Relaxed structures from a DFT study of interstitial Li at the threading edge (a-type) dislocation in AlN (P63mc)

They can include metastable forms and reference structures, such as a clean host or a free molecule. Learned potentials proposed many of the starting structures, and made any amorphous part.

The defect in the dipole's cell (Al340LiN340, net moment 1 μB), relaxed in r2SCAN:
681
Lattice="26.4386 0 -0.0002 1.6211 26.9622 -0.0001 0 0 9.9566" pbc="T T T"
Al 18.015 19.32 0.01
Al 15.046 19.509 -0.001
Al 16.837 22.121 0.002
Al 18.734 24.686 0.003
Al 20.848 18.781 0.137
Al 19.803 22.091 0.15
N 8.983 9.049 1.821
N 23.559 18.995 1.821
N 22.189 0.13 1.902
N 18.917 0.167 1.905
N 25.509 0.265 1.896
N 2.394 0.44 1.894
N 15.586 0.361 1.904
N 5.705 0.606 1.897
N 12.27 0.56 1.901
N 8.986 0.667 1.9
N 20.571 2.803 1.897
N 23.804 2.819 1.896
N 0.647 2.939 1.896
N 17.327 2.882 1.9
N 3.965 3.112 1.897
N 14.022 3.065 1.901
N 7.323 3.311 1.901
N 10.669 3.289 1.902
N 19.011 5.501 1.895
N 22.187 5.468 1.893
N 25.374 5.516 1.893
N 2.166 5.648 1.897
N 15.808 5.617 1.9
N 12.524 5.837 1.907
N 5.466 5.868 1.905
N 8.985 6.24 1.933
N 20.66 8.176 1.885
N 23.722 8.177 1.884
N 17.618 8.266 1.886
N 26.774 8.272 1.884
N 14.628 8.444 1.883
N 3.336 8.461 1.879
N 11.753 8.725 1.859
N 6.208 8.751 1.855
N 19.211 10.941 1.879
N 22.191 10.877 1.877
N 25.175 10.936 1.876
N 1.684 11.116 1.876
N 16.271 11.118 1.881
N 4.587 11.366 1.871
N 13.37 11.353 1.874
N 7.486 11.609 1.857
N 10.479 11.602 1.858
N 20.715 13.604 1.871
N 23.669 13.593 1.868
N 17.8 13.794 1.88
N 26.591 13.773 1.871
N 3.058 14.016 1.874
N 14.892 14.017 1.879
N 5.987 14.224 1.869
N 11.97 14.221 1.872
N 8.98 14.293 1.869
N 22.196 16.23 1.856
N 25.084 16.406 1.86
N 19.309 16.456 1.876
N 1.537 16.676 1.873
N 16.408 16.69 1.882
N 4.478 16.868 1.873
N 13.471 16.873 1.88
N 7.471 16.969 1.874
N 10.483 16.97 1.876
N 20.878 19.075 1.884
N 18.002 19.347 1.882
N 26.379 19.322 1.864
N 2.899 19.508 1.873
N 15.041 19.524 1.884
N 5.922 19.624 1.878
N 12.025 19.635 1.883
N 8.975 19.668 1.88
N 24.244 21.84 1.868
N 19.946 21.952 1.908
N 16.841 22.109 1.891
N 27.493 22.073 1.879
N 4.234 22.224 1.883
N 7.397 22.314 1.886
N 10.546 22.327 1.889
N 13.691 22.259 1.891
N 22.167 24.369 1.915
N 25.573 24.544 1.896
N 18.748 24.636 1.911
N 2.464 24.742 1.89
N 15.446 24.818 1.9
N 5.737 24.895 1.891
N 12.198 24.949 1.896
N 8.974 24.974 1.894
Al 22.186 1.945 2.476
Al 18.937 1.98 2.478
Al 25.469 2.061 2.475
Al 2.341 2.229 2.476
Al 15.638 2.157 2.48
Al 5.673 2.407 2.476
Al 12.312 2.363 2.479
Al 8.992 2.479 2.477
Al 20.591 4.603 2.479
Al 23.788 4.62 2.478
Al 0.579 4.73 2.478
Al 17.386 4.682 2.48
Al 3.856 4.897 2.481
Al 14.127 4.855 2.483
Al 7.224 5.102 2.499
Al 10.78 5.076 2.504
Al 19.109 7.299 2.483
Al 22.19 7.264 2.481
Al 25.278 7.311 2.481
Al 1.908 7.437 2.483
Al 16.055 7.412 2.485
Al 4.905 7.628 2.485
Al 13.062 7.603 2.487
Al 7.721 7.931 2.493
Al 10.231 7.91 2.491
Al 20.683 9.967 2.481
Al 23.7 9.967 2.48
Al 17.688 10.062 2.483
Al 26.702 10.066 2.48
Al 14.74 10.244 2.481
Al 3.219 10.256 2.478
Al 6.117 10.521 2.475
Al 11.841 10.502 2.476
Al 8.981 10.745 2.473
Al 19.209 12.726 2.482
Al 22.189 12.655 2.479
Al 25.175 12.717 2.477
Al 1.675 12.908 2.475
Al 16.28 12.916 2.48
Al 13.371 13.142 2.478
Al 4.584 13.151 2.475
Al 7.5 13.357 2.478
Al 10.459 13.352 2.479
Al 20.697 15.372 2.482
Al 23.681 15.356 2.478
Al 17.792 15.589 2.484
Al 26.602 15.557 2.471
Al 3.064 15.807 2.474
Al 14.886 15.811 2.481
Al 6 15.996 2.477
Al 11.953 15.994 2.48
Al 8.978 16.061 2.478
Al 22.176 17.966 2.489
Al 25.055 18.175 2.461
Al 19.37 18.26 2.508
Al 1.479 18.469 2.471
Al 16.47 18.486 2.484
Al 4.442 18.652 2.473
Al 7.46 18.748 2.476
Al 13.504 18.658 2.481
Al 10.492 18.75 2.478
Al 23.004 20.595 2.538
Al 18.377 21.113 2.489
Al 25.994 21.08 2.453
Al 2.698 21.285 2.463
Al 15.222 21.307 2.476
Al 5.842 21.407 2.47
Al 12.099 21.419 2.475
Al 8.975 21.453 2.474
Al 20.373 23.634 2.505
Al 23.939 23.629 2.468
Al 27.3 23.849 2.465
Al 17.043 23.893 2.475
Al 4.14 24.007 2.468
Al 13.788 24.047 2.476
Al 7.373 24.102 2.472
Al 10.578 24.117 2.474
Al 22.165 26.22 2.475
Al 25.503 26.345 2.47
Al 18.828 26.418 2.484
Al 2.395 26.528 2.471
Al 15.508 26.613 2.477
Al 5.703 26.687 2.472
Al 12.227 26.748 2.475
Al 8.976 26.772 2.474
N 7.691 7.837 4.344
N 10.264 7.822 4.344
N 8.98 10.715 4.33
N 22.151 17.952 4.343
N 25.056 18.153 4.334
N 18.935 1.996 4.391
N 22.187 1.964 4.388
N 25.472 2.089 4.384
N 15.638 2.177 4.391
N 2.342 2.259 4.385
N 5.676 2.434 4.39
N 12.307 2.389 4.393
N 8.991 2.502 4.392
N 20.592 4.614 4.383
N 23.788 4.633 4.381
N 0.575 4.75 4.381
N 17.39 4.694 4.386
N 3.85 4.919 4.386
N 14.132 4.873 4.39
N 7.235 5.131 4.394
N 10.761 5.111 4.396
N 19.114 7.295 4.375
N 22.191 7.264 4.374
N 25.274 7.311 4.372
N 1.893 7.431 4.37
N 16.069 7.402 4.373
N 4.873 7.603 4.363
N 13.093 7.577 4.366
N 17.683 10.045 4.37
N 20.681 9.957 4.369
N 23.701 9.959 4.368
N 26.707 10.053 4.367
N 3.225 10.236 4.365
N 14.735 10.222 4.369
N 6.121 10.492 4.354
N 11.837 10.472 4.357
N 22.188 12.642 4.363
N 19.197 12.706 4.367
N 25.184 12.703 4.361
N 1.691 12.887 4.363
N 16.265 12.892 4.369
N 4.599 13.129 4.361
N 13.356 13.118 4.366
N 7.507 13.336 4.352
N 10.451 13.33 4.353
N 20.686 15.347 4.358
N 23.681 15.345 4.354
N 26.616 15.535 4.356
N 17.777 15.561 4.37
N 3.078 15.787 4.363
N 14.872 15.788 4.37
N 6.009 15.98 4.361
N 8.977 16.048 4.361
N 11.943 15.978 4.365
N 19.338 18.208 4.376
N 1.482 18.451 4.361
N 16.456 18.465 4.375
N 4.446 18.641 4.365
N 13.497 18.646 4.373
N 7.461 18.742 4.367
N 10.489 18.743 4.37
N 23.017 20.662 4.356
N 18.295 21.114 4.388
N 26.013 21.092 4.363
N 2.703 21.289 4.371
N 15.209 21.31 4.383
N 5.842 21.412 4.374
N 12.096 21.423 4.379
N 8.974 21.457 4.376
N 20.397 23.637 4.42
N 23.953 23.653 4.392
N 17.039 23.918 4.393
N 27.301 23.874 4.381
N 4.14 24.028 4.38
N 7.374 24.118 4.381
N 10.578 24.131 4.383
N 13.787 24.065 4.387
N 22.165 26.233 4.399
N 18.832 26.428 4.397
N 25.507 26.379 4.385
N 2.397 26.56 4.382
N 15.504 26.641 4.391
N 5.705 26.714 4.384
N 8.977 26.794 4.386
N 12.225 26.77 4.388
Al 12.537 5.843 4.943
Al 5.452 5.877 4.94
Al 8.982 6.296 4.862
Al 8.982 8.99 4.943
Al 23.528 18.987 4.933
Al 24.301 21.847 4.922
Al 27.508 22.085 4.95
Al 18.912 0.185 4.966
Al 22.191 0.154 4.961
Al 25.514 0.298 4.961
Al 15.587 0.379 4.967
Al 2.397 0.472 4.963
Al 5.707 0.63 4.962
Al 12.268 0.583 4.965
Al 8.986 0.686 4.963
Al 20.57 2.819 4.964
Al 23.806 2.841 4.962
Al 17.326 2.901 4.965
Al 0.648 2.967 4.961
Al 3.964 3.14 4.96
Al 14.023 3.087 4.963
Al 7.323 3.336 4.955
Al 10.669 3.316 4.956
Al 19.015 5.51 4.964
Al 22.187 5.478 4.964
Al 25.371 5.528 4.961
Al 15.818 5.626 4.96
Al 2.156 5.662 4.957
Al 20.661 8.173 4.967
Al 23.721 8.176 4.966
Al 17.621 8.258 4.968
Al 26.771 8.268 4.965
Al 3.33 8.447 4.965
Al 14.635 8.427 4.968
Al 6.213 8.715 4.956
Al 11.749 8.689 4.958
Al 19.204 10.928 4.97
Al 22.19 10.868 4.969
Al 25.18 10.926 4.967
Al 1.694 11.098 4.965
Al 16.261 11.098 4.969
Al 4.6 11.343 4.963
Al 13.357 11.329 4.966
Al 7.497 11.579 4.962
Al 10.467 11.572 4.963
Al 20.707 13.589 4.971
Al 23.671 13.584 4.968
Al 17.785 13.772 4.969
Al 26.605 13.753 4.964
Al 3.075 13.993 4.963
Al 14.876 13.994 4.968
Al 6.001 14.203 4.964
Al 11.956 14.199 4.967
Al 8.98 14.276 4.964
Al 22.18 16.231 4.97
Al 19.302 16.432 4.973
Al 25.091 16.388 4.958
Al 1.547 16.653 4.96
Al 16.398 16.669 4.971
Al 4.489 16.851 4.965
Al 13.461 16.855 4.97
Al 7.475 16.957 4.966
Al 10.479 16.958 4.968
Al 20.851 19.116 5.002
Al 18.004 19.329 4.979
Al 26.365 19.304 4.952
Al 2.896 19.497 4.963
Al 15.042 19.513 4.974
Al 5.922 19.619 4.966
Al 12.024 19.628 4.971
Al 8.975 19.665 4.968
Al 19.967 21.837 5.02
Al 16.824 22.125 4.971
Al 4.238 22.234 4.962
Al 7.398 22.322 4.965
Al 10.546 22.334 4.967
Al 13.687 22.266 4.97
Al 22.165 24.386 4.967
Al 18.758 24.621 4.977
Al 25.58 24.583 4.96
Al 2.467 24.773 4.962
Al 15.445 24.841 4.969
Al 5.74 24.917 4.963
Al 8.976 24.991 4.965
Al 12.197 24.966 4.967
N 11.753 8.725 6.837
N 6.208 8.751 6.833
N 8.983 9.049 6.799
N 4.588 11.366 6.849
N 7.486 11.609 6.835
N 10.479 11.602 6.837
N 20.715 13.601 6.85
N 23.67 13.589 6.845
N 26.595 13.766 6.85
N 5.987 14.224 6.848
N 8.98 14.293 6.847
N 22.196 16.226 6.833
N 25.097 16.389 6.838
N 23.6 18.941 6.794
N 20.865 19.055 6.85
N 26.395 19.324 6.845
N 24.394 21.877 6.834
N 22.191 0.13 6.88
N 18.918 0.164 6.884
N 25.513 0.27 6.874
N 2.396 0.443 6.872
N 15.583 0.364 6.88
N 5.705 0.608 6.875
N 12.268 0.562 6.88
N 8.985 0.668 6.878
N 20.571 2.802 6.875
N 23.805 2.819 6.875
N 0.648 2.941 6.874
N 17.327 2.881 6.879
N 3.966 3.114 6.875
N 14.021 3.066 6.879
N 7.323 3.312 6.879
N 10.669 3.29 6.881
N 19.011 5.501 6.873
N 22.187 5.468 6.871
N 25.374 5.515 6.872
N 2.166 5.649 6.875
N 15.808 5.617 6.879
N 12.524 5.837 6.886
N 5.466 5.868 6.884
N 8.985 6.24 6.912
N 20.66 8.175 6.864
N 23.722 8.177 6.862
N 17.618 8.265 6.865
N 26.774 8.271 6.861
N 14.628 8.443 6.861
N 3.337 8.461 6.857
N 19.211 10.94 6.857
N 22.191 10.875 6.855
N 25.176 10.934 6.854
N 1.685 11.114 6.854
N 16.27 11.116 6.859
N 13.369 11.353 6.853
N 17.797 13.788 6.857
N 3.059 14.015 6.852
N 14.892 14.017 6.858
N 11.97 14.221 6.851
N 19.303 16.437 6.856
N 1.54 16.674 6.851
N 16.406 16.69 6.862
N 4.481 16.868 6.851
N 13.469 16.873 6.857
N 7.472 16.968 6.853
N 10.482 16.97 6.855
N 17.99 19.353 6.866
N 2.909 19.51 6.851
N 15.035 19.526 6.863
N 5.926 19.625 6.856
N 12.022 19.635 6.861
N 8.976 19.669 6.859
N 19.9 21.957 6.864
N 16.801 22.129 6.874
N 27.541 22.087 6.853
N 4.248 22.227 6.861
N 7.4 22.315 6.864
N 10.544 22.328 6.867
N 13.68 22.263 6.87
N 22.173 24.358 6.896
N 18.738 24.641 6.886
N 25.587 24.56 6.875
N 2.472 24.75 6.868
N 15.439 24.826 6.879
N 5.74 24.898 6.869
N 8.974 24.976 6.872
N 12.195 24.951 6.875
Al 23.682 15.351 7.448
Al 22.172 17.966 7.431
Al 25.092 18.144 7.446
Al 19.36 18.231 7.429
Al 1.494 18.467 7.448
Al 18.307 21.143 7.411
Al 26.084 21.095 7.439
Al 2.723 21.287 7.445
Al 5.848 21.407 7.449
Al 20.342 23.647 7.43
Al 23.964 23.643 7.441
Al 17.034 23.907 7.448
Al 27.312 23.86 7.442
Al 4.145 24.01 7.447
Al 22.168 26.217 7.449
Al 18.824 26.423 7.449
Al 22.186 1.946 7.453
Al 18.938 1.98 7.455
Al 25.471 2.064 7.454
Al 2.342 2.231 7.454
Al 15.637 2.159 7.456
Al 5.673 2.408 7.455
Al 12.311 2.365 7.457
Al 8.991 2.48 7.456
Al 20.591 4.603 7.457
Al 23.788 4.62 7.456
Al 0.579 4.731 7.457
Al 17.387 4.682 7.458
Al 3.856 4.897 7.459
Al 14.127 4.856 7.461
Al 7.224 5.102 7.477
Al 10.78 5.077 7.482
Al 19.109 7.299 7.461
Al 22.19 7.264 7.459
Al 25.278 7.311 7.459
Al 1.909 7.437 7.461
Al 16.054 7.412 7.463
Al 4.905 7.628 7.463
Al 13.061 7.603 7.465
Al 7.721 7.931 7.471
Al 10.231 7.911 7.469
Al 20.683 9.966 7.459
Al 23.7 9.966 7.458
Al 17.687 10.061 7.46
Al 26.703 10.064 7.457
Al 14.74 10.243 7.459
Al 3.22 10.255 7.456
Al 6.118 10.521 7.453
Al 11.841 10.501 7.454
Al 8.981 10.745 7.451
Al 19.208 12.724 7.458
Al 22.19 12.653 7.455
Al 25.176 12.714 7.454
Al 1.678 12.905 7.454
Al 16.278 12.912 7.457
Al 13.37 13.142 7.456
Al 4.585 13.15 7.453
Al 7.5 13.357 7.456
Al 10.459 13.352 7.457
Al 20.699 15.367 7.454
Al 26.611 15.546 7.451
Al 17.786 15.579 7.455
Al 3.068 15.806 7.452
Al 14.884 15.811 7.458
Al 6.001 15.995 7.455
Al 11.953 15.994 7.458
Al 8.978 16.061 7.457
Al 16.462 18.486 7.46
Al 4.449 18.651 7.452
Al 7.462 18.748 7.454
Al 10.491 18.75 7.456
Al 13.501 18.658 7.458
Al 23.325 20.571 7.474
Al 15.203 21.309 7.452
Al 12.094 21.42 7.454
Al 8.975 21.453 7.453
Al 7.374 24.103 7.45
Al 10.577 24.118 7.453
Al 13.785 24.05 7.453
Al 25.508 26.354 7.45
Al 2.398 26.533 7.45
Al 15.505 26.618 7.454
Al 5.704 26.688 7.451
Al 12.226 26.749 7.454
Al 8.976 26.773 7.452
Li 20.829 20.661 7.806
N 22.902 20.674 9.239
N 1.894 7.43 9.348
N 4.873 7.603 9.341
N 13.092 7.578 9.344
N 7.691 7.837 9.322
N 10.263 7.822 9.322
N 17.681 10.044 9.349
N 20.681 9.956 9.348
N 23.702 9.957 9.346
N 26.708 10.051 9.345
N 3.225 10.237 9.343
N 14.734 10.221 9.347
N 6.121 10.492 9.332
N 11.836 10.472 9.335
N 8.98 10.715 9.308
N 22.19 12.638 9.341
N 19.194 12.702 9.344
N 25.189 12.697 9.339
N 1.691 12.888 9.342
N 16.261 12.888 9.347
N 4.599 13.129 9.339
N 13.355 13.119 9.344
N 7.507 13.336 9.33
N 10.45 13.331 9.332
N 20.685 15.336 9.337
N 23.696 15.326 9.327
N 26.615 15.54 9.336
N 17.764 15.551 9.344
N 3.077 15.788 9.341
N 14.87 15.79 9.348
N 6.009 15.981 9.339
N 8.977 16.048 9.339
N 11.943 15.978 9.343
N 22.188 17.895 9.299
N 19.331 18.188 9.326
N 25.038 18.166 9.319
N 1.474 18.452 9.338
N 4.442 18.642 9.344
N 7.46 18.742 9.346
N 10.49 18.744 9.348
N 18.389 21.107 9.348
N 18.936 2.003 9.368
N 22.188 1.966 9.366
N 25.471 2.088 9.362
N 15.635 2.186 9.368
N 2.342 2.258 9.363
N 5.676 2.433 9.369
N 12.306 2.39 9.372
N 8.991 2.501 9.37
N 20.593 4.616 9.361
N 23.788 4.634 9.36
N 0.575 4.749 9.36
N 17.389 4.697 9.364
N 3.851 4.919 9.364
N 14.13 4.875 9.368
N 7.235 5.131 9.373
N 10.76 5.111 9.374
N 19.114 7.295 9.353
N 22.191 7.264 9.352
N 25.274 7.311 9.351
N 16.068 7.402 9.352
N 16.468 18.469 9.353
N 13.501 18.647 9.351
N 25.967 21.089 9.352
N 2.688 21.289 9.354
N 15.231 21.305 9.361
N 5.838 21.412 9.354
N 12.103 21.422 9.358
N 8.975 21.457 9.355
N 20.378 23.698 9.368
N 23.936 23.655 9.365
N 17.049 23.915 9.373
N 27.294 23.87 9.358
N 4.137 24.026 9.358
N 7.373 24.118 9.359
N 10.579 24.131 9.361
N 13.791 24.062 9.365
N 22.165 26.246 9.374
N 25.504 26.377 9.365
N 18.825 26.46 9.367
N 2.395 26.558 9.362
N 15.506 26.64 9.37
N 5.705 26.713 9.363
N 8.977 26.793 9.365
N 12.226 26.769 9.367
Al 8.982 6.296 9.84
Al 18.913 0.198 9.944
Al 22.192 0.159 9.94
Al 25.512 0.297 9.941
Al 15.58 0.394 9.948
Al 2.396 0.47 9.941
Al 5.706 0.63 9.941
Al 12.267 0.583 9.944
Al 8.986 0.686 9.941
Al 20.571 2.822 9.943
Al 23.807 2.842 9.941
Al 17.325 2.905 9.942
Al 0.648 2.966 9.94
Al 3.964 3.139 9.939
Al 14.021 3.091 9.942
Al 7.323 3.336 9.933
Al 10.668 3.316 9.934
Al 19.016 5.511 9.942
Al 22.188 5.478 9.942
Al 25.371 5.528 9.94
Al 15.817 5.627 9.938
Al 2.156 5.661 9.935
Al 12.536 5.845 9.921
Al 5.451 5.877 9.918
Al 20.661 8.172 9.946
Al 23.721 8.175 9.945
Al 17.62 8.258 9.947
Al 26.772 8.267 9.944
Al 3.33 8.447 9.944
Al 14.634 8.427 9.946
Al 6.213 8.715 9.935
Al 11.749 8.69 9.936
Al 8.982 8.99 9.921
Al 19.203 10.925 9.949
Al 22.191 10.864 9.948
Al 25.182 10.922 9.946
Al 1.694 11.098 9.944
Al 16.259 11.096 9.947
Al 4.6 11.343 9.942
Al 13.357 11.329 9.944
Al 7.496 11.58 9.94
Al 10.467 11.572 9.941
Al 23.678 13.571 9.947
Al 17.78 13.763 9.949
Al 26.605 13.754 9.942
Al 3.076 13.994 9.942
Al 14.875 13.994 9.947
Al 6.001 14.203 9.943
Al 11.955 14.199 9.945
Al 8.98 14.276 9.942
Al 25.087 16.392 9.94
Al 1.547 16.654 9.941
Al 4.488 16.851 9.944
Al 13.46 16.855 9.95
Al 7.475 16.957 9.945
Al 10.479 16.958 9.946
Al 23.501 19.001 9.919
Al 26.356 19.301 9.939
Al 2.89 19.496 9.944
Al 5.92 19.619 9.945
Al 12.026 19.627 9.95
Al 8.975 19.665 9.947
Al 24.224 21.854 9.921
Al 27.484 22.082 9.94
Al 4.231 22.233 9.943
Al 7.397 22.322 9.944
Al 10.549 22.333 9.946
Al 22.165 24.412 9.945
Al 25.574 24.578 9.938
Al 2.463 24.769 9.941
Al 5.738 24.916 9.942
Al 8.976 24.99 9.943
Al 12.199 24.964 9.945
Al 20.706 13.577 9.951
Al 22.199 16.181 9.951
Al 19.283 16.391 9.953
Al 16.394 16.667 9.951
Al 13.696 22.264 9.95
Al 15.444 24.84 9.95
